[r2SCAN+rVV10] previously adsorbate-free (110) face of GaAs loaded with 4.4 HF per square nanometer, 1.35 nm^2 surface supercell (remark: from a provisional projection): mean H-As ICOHP (added H bonded to 1 As) = -6.17 eV, mean H-As bond order ICOBI (added H bonded to 1 As) = 0.94